Calculated properties

Q: What does r2SCAN+rVV10 give for the etch step (*O)2Si(OH)2 + H3PO4(g) → (*O)Si(OH)2(OPO(OH)2) + *OH (H3PO4 breaking the Si-O back bond) on α-quartz SiO2(0001) with 9.7 geminal silanols per nm² (1.44 nm² cell) (remark: charges from the smooth valence density)?
A: The Bader charge QB (reacting Si, TS) is 3.21 e and the Bader charge QB (reacting H, TS) is 0.67 e.